| Compound | Case | Method | Stretched Cl-H bond length in the TS geometry (bond breaking) [Å] | Modulus of the imaginary harmonic frequency of the transition structure on a rigid slab [cm-1] | net Bader charge on the adsorbate in the activated complex [e] | Zero-point vibrational energy correction to the forward reaction barrier [eV] |
|---|---|---|---|---|---|---|
| reaction HCl* → Cl* + H* on Ru/Si-terminated CsCl-type RuSi(110) precovered with 3.1 Cl per nm² | slab area 0.97 × 10⁻¹⁴ cm² per cell | rev-vdW-DF2 | 1.47 | 293 | -0.14 | -0.10 |
| reaction HCl* → Cl* + H* on Al/Cu-terminated η2-CuAl(001) (axes b < c < a) | - | rev-vdW-DF2 | 1.47 | 134 | -0.33 | -0.06 |